First-principles data

[r2SCAN+rVV10] tetragonal BeSiP2 in I-42d, interstitial H atom: volume that one added H atom takes up = 4.8 Å³, change of the cell's net moment with one H atom added = 0.00 μB
[r2SCAN] tetragonal Al4InN5 in I-4, interstitial H atom: volume that one added H atom takes up = 6.2 Å³, change of the cell's net moment with one H atom added = 0.96 μB